compound  space group  case  functional  result
2H-AuAlO2  P63/mmc  -  GGA-PBEsol  formation energy -1.98 eV/atom
Fe7Ga  I4/mmm  under biaxial strain of +3% in the (110) plane  GGA-PBEsol  lowest optical phonon at the zone centre (negative if imaginary) 151.6 cm⁻¹
AsB2N  Pmn2_1  -  GGA-PBEsol  formation energy -0.02 eV/atom
Zn5OSe4  I-4m2  -  GGA-PBEsol  lowest optical phonon at the zone centre (negative if imaginary) 47.78 cm⁻¹
BeCo3Ta2  R-3m  fixed Ta2BeNb3 cell  r²SCAN  net magnetic moment 1.24 μB/atom
Al3AsBP3  Pmm2  -  LDA  hole mass (harmonic mean over directions) 0.309 m_e; shear modulus (Hill average) 53.08 GPa; Young's modulus (Hill average) 135.0 GPa; Poisson's ratio (Hill average) 0.271; Vickers hardness (empirical estimate) 8.016 GPa
AgBiSTe  R3m  fixed NaBiSTe cell  r²SCAN  lowest optical phonon at the zone centre (negative if imaginary) 41.53 cm⁻¹
MgSnZr2  P4/mmm  -  rMS-RPBEl  formation energy -0.35 eV/atom